First-principles data

Within HISS, triclinic C₁₀H₁₂N₄O₅S (space group No. 1) (remark: doubtful) is found to have a mh* (harmonic average over directions) of 6.194 m_e.

trigonal Cu₅Al₃ (space group No. 156) was studied in PET-OMat-S (machine-learned potential) (remark: without LO-TO splitting), where its highest-frequency Γ mode without LO–TO splitting equals 340 cm^-1.